According to optB88-vdW, antiperovskite Sc3InC (Pm-3m) has a mean density of states in a window of roughly ±0.4 eV centred on E$_F$ of 0.308 states/eV per atom.
According to GGA-PBEsol, a neutral sulfur-on-phosphorus antisite (S$_{\mathrm{P}}$) in orthorhombic NbPS (No. 71) (calculated in a cell of 30 atoms) (remark: doubtful) has a mean density of states in a window of roughly ±0.4 eV centred on E$_F$ of 0.537 states/eV per atom.